First-principles data

Compound, Space group, System, Functional, Remark, Result
rhombohedral Bi2Se3, -, "iodine-on-selenium substitution, at the 6c position, 3 × Bi at ⟨d⟩ = 2.85 Å, Δμ = 0 for every species exchanged, relative to its elemental phase", rev-vdW-DF2 with HSE06 band edges, not checked against measurements, formation energy with the Fermi level at midgap -0.04 eV; ground-state defect charge for E_F − E_V = E_g/2 1 e
Al4Sb3As, P-43m, "interstitial Ni, an ordered alloy, with the pure elements as reservoirs", HSE06, a lower state may be missing; a hybrid suits this metal reservoir poorly; not checked against measurements, "formation energy with the Fermi level at midgap 0.85 eV; ground-state defect charge for E_F − E_V = E_g/2 1 e; formation energy (charge +1, Fermi level at VBM) 0.14 eV; formation energy (charge 0, Fermi level at VBM) 0.88 eV"
Zn4SeS3, P-43m, "vanadium (V, which isn't a vacancy) on Zn's site, an ordered alloy, with the pure elements as reservoirs", r2SCAN with HSE06 band edges, not checked against measurements, formation energy with the Fermi level at midgap 0.39 eV; ground-state defect charge for E_F − E_V = E_g/2 1 e
3R-MoS2, -, "interstitial argon atom, using elemental reference phases for the atomic chemical potentials", HSE06, a lower state may be missing; not checked against measurements, "formation energy with the Fermi level at midgap 4.41 eV; ground-state defect charge for E_F − E_V = E_g/2 0.00 e; formation energy (charge 0, Fermi level at VBM) 4.41 eV"
rutile GeO2, -, "interstitial cobalt atom, using elemental reference phases for the atomic chemical potentials", r2SCAN with HSE06 band edges, a lower state may be missing; not checked against measurements, formation energy with the Fermi level at midgap 1.94 eV; ground-state defect charge for E_F − E_V = E_g/2 2 e
InAlP2, P-4m2, "Cd on Al's site, with the pure elements as reservoirs", rev-vdW-DF2 with HSE06 band edges, not checked against measurements, formation energy with the Fermi level at midgap 1.33 eV; ground-state defect charge for E_F − E_V = E_g/2 -1 e
alpha-TeO2, -, "interstitial silver atom, using elemental reference phases for the atomic chemical potentials", HSE06, a lower state may be missing; not checked against measurements, "formation energy with the Fermi level at midgap 2.24 eV; ground-state defect charge for E_F − E_V = E_g/2 1 e; formation energy (charge +3, Fermi level at VBM) -0.48 eV; formation energy (charge +2, Fermi level at VBM) -0.38 eV; formation energy (charge +1, Fermi level at VBM) 0.14 eV; formation energy (charge -1, Fermi level at VBM) 5.39 eV"
cubic Ga3AlP4, P-43m, "silicon-on-aluminum substitution, ordered structure, atoms exchanged with the bulk elements", HSE06, not checked against measurements, "formation energy with the Fermi level at midgap 1.22 eV; ground-state defect charge for E_F − E_V = E_g/2 1 e; formation energy (charge +1, Fermi level at VBM) 0.07 eV"
2H-MoTe2, P6_3/mmc, "sodium-on-molybdenum substitution, using elemental reference phases for the atomic chemical potentials", r2SCAN+rVV10 with HSE06 band edges, not checked against measurements, formation energy with the Fermi level at midgap 2.90 eV; ground-state defect charge for E_F − E_V = E_g/2 -1 e
orthorhombic MgZnO2, Pmc2_1, "silver-on-magnesium substitution, ordered structure, atoms exchanged with the bulk elements", r2SCAN with HSE06 band edges, not checked against measurements, formation energy with the Fermi level at midgap 6.74 eV; ground-state defect charge for E_F − E_V = E_g/2 0.00 e
MgAl2O4 spinel, Fd-3m, "Re on Al's site, with the pure elements as reservoirs", HSE06, a hybrid suits this metal reservoir poorly; not checked against measurements, "formation energy with the Fermi level at midgap 5.87 eV; ground-state defect charge for E_F − E_V = E_g/2 1 e; formation energy (charge +3, Fermi level at VBM) -0.22 eV; formation energy (charge +2, Fermi level at VBM) 0.58 eV; formation energy (charge +1, Fermi level at VBM) 2.27 eV; formation energy (charge 0, Fermi level at VBM) 6.89 eV"
tetragonal BaTiO3, P4mm, "vanadium (V, which isn't a vacancy) on Ti's site, with the pure elements as reservoirs", r2SCAN with HSE06 band edges, the perfect host is probably unstable at 0 K; not checked against measurements, formation energy with the Fermi level at midgap 1.55 eV; ground-state defect charge for E_F − E_V = E_g/2 1 e
monoclinic As2Se3, P21/c, "interstitial Li, with the pure elements as reservoirs", HSE06, a lower state may be missing; not checked against measurements, "formation energy with the Fermi level at midgap -1.61 eV; ground-state defect charge for E_F − E_V = E_g/2 1 e; formation energy (charge +1, Fermi level at VBM) -2.63 eV"
luzonite-type Ga3AlAs4, -, "antimony-on-arsenic substitution, ordered structure, atoms exchanged with the bulk elements", rev-vdW-DF2 with HSE06 band edges, not checked against measurements, formation energy with the Fermi level at midgap 0.83 eV; ground-state defect charge for E_F − E_V = E_g/2 0.00 e
tetragonal GaAlSb2, P-4m2, "lead-on-gallium substitution, ordered structure, atoms exchanged with the bulk elements", rev-vdW-DF2 with HSE06 band edges, not checked against measurements, formation energy with the Fermi level at midgap 1.27 eV; ground-state defect charge for E_F − E_V = E_g/2 1 e
orthorhombic Sb2Se3, -, "gadolinium-on-antimony substitution, at the 4c position, 6 × Se at ⟨d⟩ = 2.95 Å, Δμ = 0 for every species exchanged, relative to its elemental phase", rev-vdW-DF2 with HSE06 band edges, the guest's 4f shell is frozen; not checked against measurements, formation energy with the Fermi level at midgap -3.91 eV; ground-state defect charge for E_F − E_V = E_g/2 0.00 e
zinc-blende CdS, F-43m, "tellurium-on-sulfur substitution, using elemental reference phases for the atomic chemical potentials", HSE06, not checked against measurements, "formation energy with the Fermi level at midgap 0.70 eV; ground-state defect charge for E_F − E_V = E_g/2 0.00 e; formation energy (charge +2, Fermi level at VBM) 0.63 eV; formation energy (charge 0, Fermi level at VBM) 0.70 eV"
cubic GaAl3P4, P-43m, "tellurium-on-phosphorus substitution, ordered structure, atoms exchanged with the bulk elements", rev-vdW-DF2 with HSE06 band edges, not checked against measurements, formation energy with the Fermi level at midgap 0.80 eV; ground-state defect charge for E_F − E_V = E_g/2 1 e
cubic InAl3As4, P-43m, "interstitial boron atom, ordered structure, atoms exchanged with the bulk elements", r2SCAN with HSE06 band edges, a lower state may be missing; not checked against measurements, formation energy with the Fermi level at midgap 3.76 eV; ground-state defect charge for E_F − E_V = E_g/2 1 e
MgZn3Se4, P-43m, "Au on Zn's site, an ordered alloy, with the pure elements as reservoirs", HSE06, a lower state may be missing; not checked against measurements, "formation energy with the Fermi level at midgap 2.40 eV; ground-state defect charge for E_F − E_V = E_g/2 -1 e; formation energy (charge +1, Fermi level at VBM) 2.69 eV; formation energy (charge 0, Fermi level at VBM) 2.83 eV; formation energy (charge -1, Fermi level at VBM) 3.72 eV"
monoclinic GaAl7N8, Cm, "palladium-on-gallium substitution, ordered structure, atoms exchanged with the bulk elements", r2SCAN with HSE06 band edges, not checked against measurements, formation energy with the Fermi level at midgap 5.43 eV; ground-state defect charge for E_F − E_V = E_g/2 0.00 e
rhombohedral LiNbO3, R3c, "barium-on-lithium substitution, using elemental reference phases for the atomic chemical potentials", HSE06, not checked against measurements, "formation energy with the Fermi level at midgap -0.24 eV; ground-state defect charge for E_F − E_V = E_g/2 1 e; formation energy (charge +1, Fermi level at VBM) -2.81 eV; formation energy (charge 0, Fermi level at VBM) 1.73 eV"
cubic Ga7AlAs8, F-43m, "molybdenum-on-aluminum substitution, ordered structure, atoms exchanged with the bulk elements", r2SCAN with HSE06 band edges, not checked against measurements, formation energy with the Fermi level at midgap 2.92 eV; ground-state defect charge for E_F − E_V = E_g/2 1 e
tellurobismuthite (Bi2Te3), -, "interstitial nickel atom, using elemental reference phases for the atomic chemical potentials", r2SCAN+rVV10 with HSE06 band edges, a lower state may be missing; not checked against measurements, formation energy with the Fermi level at midgap 0.89 eV; ground-state defect charge for E_F − E_V = E_g/2 1 e
2H-MoSe2, -, "vanadium-on-molybdenum substitution, using elemental reference phases for the atomic chemical potentials", rev-vdW-DF2 with HSE06 band edges, not checked against measurements, formation energy with the Fermi level at midgap -0.31 eV; ground-state defect charge for E_F − E_V = E_g/2 -1 e
Ge4SeS3, P-1, "interstitial Au, an ordered alloy, with the pure elements as reservoirs", r2SCAN+rVV10 with HSE06 band edges, a lower state may be missing; not checked against measurements, formation energy with the Fermi level at midgap 1.42 eV; ground-state defect charge for E_F − E_V = E_g/2 1 e
B-Nb2O5, C2/c, "cadmium-on-niobium substitution, using elemental reference phases for the atomic chemical potentials", rev-vdW-DF2 with HSE06 band edges, not checked against measurements, formation energy with the Fermi level at midgap 8.44 eV; ground-state defect charge for E_F − E_V = E_g/2 -3 e
orthorhombic PbZrO3, -, "nitrogen-on-oxygen substitution, Wyckoff 4f site, coordinated by 2 Zr at an average distance of 2.05 Å, chemical potentials of the pure elemental phases", rev-vdW-DF2 with HSE06 band edges, not checked against measurements, formation energy with the Fermi level at midgap 4.19 eV; ground-state defect charge for E_F − E_V = E_g/2 -1 e
tetragonal Al2SbAs, P-4m2, "interstitial argon atom, ordered structure, atoms exchanged with the bulk elements", HSE06, a lower state may be missing; not checked against measurements, "formation energy with the Fermi level at midgap 3.87 eV; ground-state defect charge for E_F − E_V = E_g/2 0.00 e; formation energy (charge +2, Fermi level at VBM) 3.82 eV; formation energy (charge 0, Fermi level at VBM) 3.87 eV"
tetragonal perovskite PbTiO3, -, "interstitial potassium atom, using elemental reference phases for the atomic chemical potentials", r2SCAN with HSE06 band edges, a lower state may be missing; not checked against measurements, formation energy with the Fermi level at midgap 2.47 eV; ground-state defect charge for E_F − E_V = E_g/2 1 e
zinc-blende GaSb, -, "calcium-on-gallium substitution, using elemental reference phases for the atomic chemical potentials", HSE06, an unsure finite-size correction; not checked against measurements, "formation energy with the Fermi level at midgap 0.49 eV; ground-state defect charge for E_F − E_V = E_g/2 -1 e; formation energy (charge 0, Fermi level at VBM) 0.91 eV; formation energy (charge -1, Fermi level at VBM) 0.93 eV"
monoclinic InAl7N8, Cm, "iridium-on-indium substitution, ordered structure, atoms exchanged with the bulk elements", rev-vdW-DF2 with HSE06 band edges, not checked against measurements, formation energy with the Fermi level at midgap 3.72 eV; ground-state defect charge for E_F − E_V = E_g/2 1 e